HSE06 predicts that Ba3Cu2HgO6 in P4/mmm has a magnitude of the largest Cu magnetic moment within atomic spheres of 0.65 μB. HSE06 predicts that DyCu(TeO3)2Cl in P21/c, #14 (remark: 4f moments left out) has a magnitude of the largest Cu magnetic moment within atomic spheres of 0.75 μB. HSE06 predicts that BaMoF5 in P212121, #19 has a magnitude of the largest Mo magnetic moment within atomic spheres of 1.70 μB. HSE06 predicts that CaMo2O4 in Pnma, #62 has a magnitude of the largest Mo magnetic moment within atomic spheres of 1.61 μB.